Computed values

When K_i in amorphous Ga2O3 (charge: +1, configurational average over supercells) is calculated with r2SCAN (remark: a learned potential made the glass), the strain energy of the glass (at the transition state of migration) is 2.62 eV.